Simulation summary

| formula | symmetry | case | theory | volume per atom [A^3/atom] |
|---|---|---|---|---|
| Ta₂V₃Mn | R-3m | - | DFT (r2SCAN) | 14.4 |
| AlBP₂ | P3m1 | +1% uniaxial deformation along [11-20] | DFT (r2SCAN) | 16.1 |